2H-WS2 (space group P63/mmc), Cr substituting for W, 12.5% Cr by rev-vdW-DF2 (remark: doubtful) -> unit cell dimension a 3.157 Å, length of lattice vector c 12.35 Å, average bond length at the dopant site (6 nearest neighbors) 2.337 Å, volume change per atom -1.195 %
ordered Hf0.6Zr0.4S2 (space group C2/m) by PET-MAD-S 1.6+D3(BJ) (machine-learned potential) -> ΔEf -1.90 eV per atom
C14 SrMg2 (space group P63/mmc), Zr substituting for Sr, 8.33% Zr by DFT-LDA -> DOS near EF (about ±0.4 eV) 0.774 states/eV per atom
BiSbSe2Te, neutral Se vacancy (next to 1 Bi and 2 Sb) in a sheet, 20-atom cell by GGA-PBE (remark: doubtful) -> ionization potential 4.91 eV
Lu2AlGaB8 (space group Amm2), point defect V_B^{0} (site 1 of 5), relative to the pure elements, supercell of 24 atoms by r²SCAN+SOC (remark: doubtful: it includes the strain energy of another functional's geometry) -> defect formation energy 2.43 eV
B2PN (space group Pmc21) by SevenNet-l3i5 (machine-learned potential) -> energy of mixing ΔE_mix (reference states: BN and BP, both in space group P63mc) 454.1 meV per atom
Lu2VAsO8 (space group I-4m2) by LDA+U (remark: doubtful) -> directionally averaged hole effective mass (harmonic mean) 5.524 m₀
Si2CGe (space group Pm), point defect V_C^{0} (next to 3 Ge and 1 Si), supercell of 32 atoms by GGA-PBE -> DOS near EF (about ±0.4 eV) 0.155 states/eV per atom